Simulation summary

At the rev-vdW-DF2 level, the reaction Rh(CH2CHCH2)3* → Rh(CH2CHCH2)2* + CH2CHCH2* on Rh(111) precovered with 3.8 I per nm² (1.57 nm² cell) (remark: this method missed its lab check on clean surfaces' barriers; only an estimate, as no saddle converged) shows an activation barrier from the adsorbed reactant of 0.20 eV and a reverse activation barrier from the separately adsorbed products of 2.12 eV.
At the RPBE//rev-vdW-DF2 level, the reaction CH3NC(CH3)NCH2* → CH3NC(CH3)N* + CH2* on Ni/Si-terminated NiSi(010) (axes b < a < c) shows an activation barrier from the adsorbed reactant of 1.30 eV and an energy of the transition state relative to the gas-phase reactant of -1.11 eV.